Simulation summary

We ran LDA on FeNS in Pmn2<sub>1</sub>, #31 (remark: doubtful: it includes the strain energy of another functional's geometry) and found that its energy relative to the composition-weighted average of FeN<sub>2</sub> and FeS<sub>2</sub> in their Pnnm forms is 158.8 meV per atom.